Computed values

We ran unimolecular rate theory on r2SCAN-D4//PBE0-D3(BJ) on gaseous cyclo[C(O)CH2CHCHCHCHCHCH] (partial pressure 10 Pa in 100 Pa of N₂) (remark: the same calculation in ωB97M-V missed its lab check on main-group rates; faster routes may be missing; a species has a lower, rearranged form) and found that its log10 of an upper bound on the total one-step unimolecular decomposition rate in s⁻¹ at 100 °C is -30.2, its log10 of an upper bound on the total one-step unimolecular decomposition rate in s⁻¹ at 200 °C is -20.3, its log10 of an upper bound on the total one-step unimolecular decomposition rate in s⁻¹ at 300 °C is -13.9, its log10 of an upper bound on the total one-step unimolecular decomposition rate in s⁻¹ at 400 °C is -9.3 and its T(k_tot,upper = 0.01 s⁻¹) for one-step unimolecular decomposition is 665 °C.
We ran HISS on interstitial H near the interface of Si4O5N2 on Si(001) (4.3 Å into the amorphous Si4O5N2 from interface 1, bonded to 1 N at charge +1, bonded to 1 Si at charge -1) (remark: one site in one model; the same calculation in HSE06 missed its lab check) and found that its effective Hubbard correlation energy U of the defect at charge 0 is -2.07 eV.
When an isolated pair of neutral Ne and Rh atoms (lowest electronic state found) is calculated with scalar-relativistic r2SCAN, the HOMO energy at 0.5 Å is -5.00 eV, the HOMO energy at 0.6 Å is -4.84 eV, the HOMO energy at 0.7 Å is -4.94 eV, the HOMO energy at 0.8 Å is -4.41 eV, the HOMO energy at 0.9 Å is -3.97 eV and the HOMO energy at 1 Å is -3.89 eV.
We ran r2SCAN on r2SCAN+rVV10 geometries on a C atom (bonded to 3 H and N; one of 3 alike) of intact adsorbed NMe3 on bare TiN(100) (coverage 0.86 per nm²) (remark: the hole is probably overscreened in this small cell) and found that its QTAIM charge of C in the presence of the core hole, including the hole's charge is -0.84 e and its change in adsorbate Bader electron population from the ground state to the core-hole state (overestimates electron transfer) is 0.56.
We ran RPBE + transition-state theory with r2SCAN vibrations on Rh2Si (Pnma) (0.2 at.% excess Rh) (remark: the same calculation in r2SCAN missed its lab check on diffusion in compounds; a lower path may exist) and found that its local Arrhenius slope at 300 °C, as an activation energy, of the net-transport (not tracer) diffusivity of Si in the b direction is 2.80 eV, its log10 of the mass-transport (non-tracer) diffusion coefficient of Si along the b axis in cm²/s at 100 °C is -40.9, its log10 of the mass-transport (non-tracer) diffusion coefficient of Si along the b axis in cm²/s at 300 °C is -28.2 and its log10 of the mass-transport (non-tracer) diffusion coefficient of Si along the b axis in cm²/s at 400 °C is -24.4.
We ran r2SCAN+rVV10//rev-vdW-DF2 on Br atom transfer from adsorbed SiH₃Br to the Si-terminated (112) surface of tetragonal MoSi₂, leaving SiH₃* (remark: the same calculation in rev-vdW-DF2 missed its lab check) and found that its energy barrier for the surface reaction from the adsorbed initial state is 0.31 eV and its apparent activation barrier, referenced to the gas-phase reactant is -0.10 eV.
We ran HSE06-D3//r2SCAN+rVV10 on SiH2(NHtBu)2 adsorbed on bare α-Al2O3(0001) (non-dissociative adsorption, θ = 0.73 nm⁻²) (remark: not checked against measurements; partly dissociated, with a bond stretched by over 18%; a bond of the surface opens) and found that its ΔE_ads (negative means binding) is -3.51 eV.
When Al12 W1 (Im-3, no. 204) is calculated with RPBE//rev-vdW-DF2, the ΔHf(298 K), harmonic approximation is -0.072 eV atom⁻¹.
We ran ωB97M-V/SMD//B3LYP-D4 on the reaction SiF₃-OH + H2O (Si–O cleavage, aq) (associative route in pure H₂O, 3 explicit waters in addition to the reactants) (remark: this method missed its lab check) and found that its ΔEel(separated reactants → reactant complex) is -32.4 kJ mol⁻¹, its electronic energy ΔE of the first TS (formation of the silicon-oxygen bond) with the isolated reactants as zero is -27.9 kJ mol⁻¹, its Eel(INT1, adduct) − Eel(separated reactants) is -43.4 kJ mol⁻¹, its electronic energy of TS2 (H transfer) relative to the separated reactants is -37.7 kJ mol⁻¹, its electronic energy of the addition intermediate Int2 relative to the separated-reactant asymptote is -52.7 kJ mol⁻¹ and its electronic energy ΔE of the third TS (transfer of H) measured from the isolated reactants is -37.2 kJ mol⁻¹.
We ran LC-ωPBE-D3(BJ)/SMD//B3LYP-D4 on B-O bond cleavage in BF₂-OSi(OH)₃ (a borosilicate glass cluster model) by F⁻ in aqueous solution (microsolvated by 3 extra waters, 1 mol/L etchant, associative route) (remark: this method missed its lab check; a lower path may exist) and found that its ΔG‡ at 25 °C (maximum rise in G from the reactants or any prior on- or off-path minimum) is 135.2 kJ mol⁻¹ and its log10 of the per-bond transition state theory rate in s⁻¹ at 25 °C in 1 M etchant is -10.9.
We ran RPBE + defect scattering theory on B substituting for Ni in an off-center position in dinickel silicide (Ni₂Si) (Pnma, no. 62) (4c nickel site, first neighbor a silicon atom 2.32 Å away) (remark: not checked against measurements) and found that its Δρ0,avg/c in the dilute limit is 21.4 μΩ cm per at.%.
When zinc(II) iodide (ZnI₂) (I4₁/acd, no. 142) is calculated with rev-vdW-DF2 (remark: not checked against measurements), the heat of formation at 298 K from solid zinc and I2 gas at 1 bar, with harmonic phonons is -0.834 eV atom⁻¹.
We ran rev-vdW-DF2 on CF3C(O)2CHC(CF3)O adsorbed on Rh(211) and found that its net Bader charge of the adsorbate is -1.56 e, its work-function difference between the surface with and without the adsorbate, one adsorbate per 1.78 nm² is 0.36 eV and its ω_max of the adsorbate (harmonic) is 2919 cm-1.
We ran r2SCAN + T-matrix and Boltzmann transport on an interstitial O atom (Oᵢ) in B3 aluminum monophosphide (with 1 × 10²⁰ cm⁻³ of charge-neutral defects) (remark: this method missed its lab check; may not be converged in the phonon mesh; rough, as an atom is too loosely held to be harmonic; its structure depends on the supercell's size) and found that its lattice thermal conductivity at room temperature with defect scattering from force-constant changes only (defect mass neglected) is 56.6 W/mK.
We ran rev-vdW-DF2 on subsurface interstitial N under the Si-terminated MnP-type RhSi(011) surface (axes b < a < c, 1.3 N atoms/nm², most stable site up to 2.15 Å deep) and found that its largest atomic displacement in the host lattice is 0.64 Å and its host-lattice distortion energy E_dist is 1.69 eV.
When the reaction Co* + 2 HCl(g) + PMe3(g) → CoCl2(PMe3)(g) + H2(g) at the added Co atom (originally bonded to 3 Co) on adatom on Co(0001) (cell area 1.31 nm²) is calculated with rev-vdW-DF2//r2SCAN+rVV10 (remark: not checked against measurements; another spin state is close in energy), the ΔE_rxn per atom removed (overall reaction) is -1.04 eV.
When Cl-decorated O vacancy near the interface of amorphous SiO₂ on amorphous InGaZnO₄ (interface model 2) (6.6 angstroms inside the InGaZnO₄ (amorphous) from interface 1) is calculated with r2SCAN meta-GGA (remark: one site in one model; a nearby site is lower; a lower state of another sort isn't counted; a lower structure may be missing; not checked against measurements), the detachment energy of chlorine as a free atom when the Fermi level lies at the valence band edge of amorphous InGaZnO₄ is 2.64 eV and the binding energy of Cl relative to a free Cl atom (positive if bound), Fermi level at midgap of amorphous InGaZnO₄ is 3.40 eV.
When an In atom (neighbours O at 2.08, 2.12, 2.15, 2.17, 2.33 and 2.46 Å; nearest metal Zn at 2.97 Å; 5.21 Å from the defect) at an O vacancy (charge +1; the missing O was bonded to 4 Zn; nearest metals Zn at 1.8 Å, Zn at 1.9 Å, Zn at 2.0 Å, Zn at 2.5 Å and Zn at 3.2 Å) in a-In-Zn-O (cation ratio In:Zn = 1:5) is calculated with r2SCAN meta-GGA (remark: not checked against measurements; a learned potential made the glass; this method's Ga and In couplings were 30 to 70% too small in two measured radicals; the isotropic part lacks core polarization; this form is never the stable one in HSE06), the A_iso(¹¹⁵In) is 21.7 MHz, the principal ¹¹⁵In hyperfine coupling constant of least magnitude is 19.6 MHz, the ¹¹⁵In HFCC (intermediate-magnitude principal component) is 19.8 MHz and the largest-magnitude principal value of the ¹¹⁵In hyperfine tensor is 25.8 MHz.
When Al on Mo's site in free-standing monolayer 2H-MoS2 is calculated with dielectric-dependent range-separated hybrid r2SCAN (remark: such values missed their lab check), the (−1/−2) double acceptor level above the valence band is 2.47 eV, the (−1/−2) double acceptor level below the conduction band is 0.29 eV and the absolute (-1/-2) transition level (vacuum level = 0) is -4.19 eV.
We ran RPBE//r2SCAN+rVV10 on (3-aminopropyl)triethoxysilane adsorbed on bare Ru(0001) surface (supercell area of 1.01 nm²) (remark: not checked against measurements; crowded by its periodic images) and found that its molecular adsorption energy, E(surface + molecule) − E(surface) − E(molecule) is 0.65 eV.
We ran r2SCAN + transition-state theory on V_O defect in amorphous In-Zn oxide, In/Zn = 1/3 (153-atom model no. 7) (remark: a learned potential made the glass; not checked against measurements; corrected for the glass's own relaxation) and found that its log10 of the effective defect diffusivity in cm²/s at 400 °C, Fermi level at the conduction band minimum, including trapping at charge 0 is -10.8.
We ran rev-vdW-DF2 on a vertical stack of monolayer SnS₂ (top) and polar monolayer CuInP₂Se₆ (bottom) (cells: √3×√3 on 1×1, rotation: 30°, strained to fit: polar layer, its dipole: away from SnS₂, its contact side: without Cu) (remark: not checked against measurements) and found that its calculated bandgap energy is 0.59 eV.
We ran LAK + Boltzmann transport with a constant mean free path on YPb2 (Cmcm) (r2SCAN structure, axes c < a < b) (remark: the same calculation in r2SCAN missed its lab check) and found that its apparent charge-carrier density from the modulus of the mean Hall constant at 295 K is 20.9 ×10²² cm⁻³ and its 295 K Hall mobility per nm of MFP is 0.193 cm² V⁻¹ s⁻¹.
We ran r2SCAN meta-GGA on an O atom (bonded to 1 In, 2 Ga and 1 Zn; 2.94 Å from the defect) at an O vacancy holding two H (charge +2; as one H on metal and a hydroxyl; the missing O was bonded to 3 In and 1 Ga; nearest metals In at 2.1 Å, In at 2.2 Å, Ga at 2.3 Å, In at 2.4 Å and Ga at 3.4 Å) in glassy InGaZnO₄ (remark: not checked against measurements; a learned potential made the glass; without the cell's charged background, about 0.2 eV higher per unit of positive charge; with the core hole its sign may differ) and found that its O 1s XPS binding energy shift (initial-state approximation) referenced to the mean of all O sites in the defect-free film is 0.24 eV and its O 1s binding energy shift in the initial-state approximation, relative to the same atom without the defect is -0.23 eV.